Bi3SbSe3Te3 [Cm, No. 8], substitutional Pb impurity at the Bi site (site 2 of 3), on 1 of 9 sublattice sites | HSE06+D3(BJ) (remark: doubtful: it includes the strain energy of another functional's geometry) | substitution energy: 0.19 eV
Ti3TaC2 [P63/mmc], F substituting for C, 1 in 16 | DFT (r2SCAN) | substitution energy: -2.30 eV
Nb3Te4 [P63/m], S substituting for Te (6-fold site), 1 in 16 | DFT-PBEsol | density of states within about 0.4 eV of the Fermi level: 0.424 states/eV per atom
Co3NiCu3 [Imm2] | DFT-PBEsol | lattice constant a: 2.480 Å | lattice constant b: 3.485 Å | lattice constant c: 17.46 Å | density: 9.376 g/cm³ | mean distance to the nearest neighbour: 2.431 Å | shortest distance between two atoms: 2.364 Å
PtTeS4 [P-1, No. 2] | hybrid DFT (HSE06) | calculated band gap: 0.82 eV
strontium selenite (SrSeO3) [P2_1/m, No. 11], (1 0 0) facet, 12.6-Å-thick slab | DFT-PBEsol | surface energy: 0.62 J/m2
GaMn2 [Fmmm, No. 69] | DFT-PBEsol | volume: 12.6 Å³/atom
Zr2B [R3m, No. 160] | hybrid DFT (HSE06) | calculated band gap: 0.00 eV
IrPdW6 [Pm-3, No. 200] | DFT-PBEsol | bulk modulus: 317 GPa
SnGaHf4N2 [P-6m2, No. 187], (11-20) facet, 6.4-Å-thick slab | r2SCAN+SOC | work function: 3.66 eV
bismuth tantalate (BiTaO4) [Pnc2, No. 30], substitutional Sn impurity at the Bi site, on 1 of 4 sublattice sites | WC | calculated widest gap near the Fermi level: 1.378 eV | calculated gap between filled and empty levels: 0.050 eV; vs experimental value: undoped BiTaO4 (phase not stated): band gap = 2.7 eV
AlNdH6 [R-3m, No. 166], (11-20) facet, 6.3-Å-thick slab | v2-sregTM | electron affinity: 4.06 eV
GaCa3N [Pm-3m, No. 221], substitutional O impurity at the N site, on 1 of 7 sublattice sites | DFT (r2SCAN) (remark: doubtful: the average over energy may be far from the value at the Fermi level itself, and can even change the other way) | density of states within about 0.4 eV of the Fermi level: 0.620 states/eV per atom
Sc4SiSe3 [I4/mmm, No. 139] | MS-PBEl | density of states within about 0.4 eV of the Fermi level: 0.377 states/eV per atom
BaSr3Sb2O [I4mm], (100) surface, 9.9 Å film | hybrid DFT (HSE06) | ionization energy: 2.70 eV
beta-arsenic telluride [R-3m, No. 166], free-standing 2D crystal, 3L | MVS | hole mass (harmonic mean over directions): 0.340 m_e
LiNbO3-type zinc metatitanate, substitutional Cd impurity at the Zn site, on 1 of 8 sublattice sites | hybrid DFT (HSE06) | calculated widest gap near the Fermi level: 4.532 eV | calculated gap between filled and empty levels: 4.532 eV; vs experimental value: undoped ZnTiO3 (R-3): band gap = 3.06 eV
Co2YP2 [P4/nmm, No. 129], (1 0 0) facet, 3.9-Å-thick slab | PBEsol+SOC (remark: doubtful: it includes the strain energy of another functional's geometry) | surface energy: 1.64 J/m2
Ta3Al2C [P4132], Cd substituting for Al, 12.5% Cd | DFT (r2SCAN) | lattice constant a: 7.081 Å | mean distance from the doped site to its 12 nearest neighbours: 2.905 Å | change in volume per atom: 0.938 %
Ga3In4P2As5 [Cm, No. 8] | hybrid DFT (HSE06) | calculated widest gap near the Fermi level: 0.486 eV | calculated gap between filled and empty levels: 0.486 eV
Fe4NbZr3P4 [Pm, No. 6] | hybrid DFT (HSE06) | formation energy: -0.70 eV/atom
Be2SrPAs [I4mm, No. 107], (1 0 0) facet, 5.6-Å-thick slab | DFT (r2SCAN) (remark: doubtful: the cells may differ in a second way, such as a distortion that only some of them made, so their differences needn't come from the stated change) | distance between the film's outermost nuclei: 4.178 Å
B7P2As3Sb2 [R3m, No. 160], substitutional Ni impurity at the B site (next to 1 As and 3 P), on 1 of 28 sublattice sites | r2SCAN+rVV10 | substitution energy: 1.00 eV
PbKF2Br [Cmcm, No. 63] | HISS | calculated band gap: 5.58 eV